* α-cristobalite SiO2(101) with 4.9 Si-CH3 per nm², O atom (in O2; bonded to O, and to C of the surface) of reacted O2 (turned into CH3O2 (with CH3 from the slab, on Si)), coverage 0.61 per nm²: r2SCAN ΔSCF on r2SCAN+rVV10 geometries (remark: its lab check passed, but had no case like this; other products may be lower) initial-state contribution to the O 1s core-level shift relative to the substrate peak 2.15 eV